DFT results

rhombohedral Sc₄Pd₂Al intermetallic (R3̄m, rhombohedral) was studied in r2SCAN, where its volume equals 20.0 Å³/atom.
tetragonal Y₃ScMg₄ intermetallic (P4/mmm, tetragonal) was studied in r2SCAN, where its volume equals 26.6 Å³/atom.
Within r2SCAN, monoclinic Y₃Ag₂Ga₄ intermetallic (C2/m, monoclinic) is found to have a volume of 20.8 Å³/atom.
Within r2SCAN, tetragonal BiCmO₂Cl₂ (P4mm, tetragonal) is found to have a volume of 18.4 Å³/atom.